Computed values

BiAuO2 [C2/c] | r²SCAN+D4 | min ω_opt(Γ): 52 cm^-1 | highest Γ-point phonon frequency including LO–TO splitting: 639 cm^-1
LaOsH8 [I-4m2] | GGA-PBEsol | min ω_opt(Γ): 60 cm^-1 | highest Γ-point phonon frequency without LO–TO splitting: 1917 cm^-1 | frequency of H vibrating in phase with its periodic images: 1137 cm^-1
Zn2MoO4F2 [C2] | r²SCAN+rVV10 | min ω_opt(Γ): 92 cm^-1 | highest Γ-point phonon frequency including LO–TO splitting: 889 cm^-1 | average frequency of the IR-active modes: 228 cm^-1